Calculated properties

r²SCAN+rVV10 shifted to the HSE06 gap predicts that Bi₄Sr₈H₂O in I4/mmm, No. 139 has a refractive index n (λ → ∞) of 2.87, a high-frequency dielectric constant ε∞ of 8.23, a refractive index at 589 nm of 3.52, a double refraction at long wavelengths of 0.058, a Δn at 589 nm of 0.033 and an energy at which direct absorption first reaches 1 per micrometre of 1.63 eV. r²SCAN shifted to the HSE06 gap gives GaIrVLi in F4̄3m, No. 216 a refractive index n (λ → ∞) of 5.24, a high-frequency dielectric constant ε∞ of 27.4, a refractive index at 589 nm of 4.14, an energy at which direct absorption first reaches 1 per micrometre of 1.19 eV, a theoretical onset energy in excess of the band gap Eg of 0.17 eV and an energy at which direct absorption first reaches 10 per micrometre of 1.31 eV.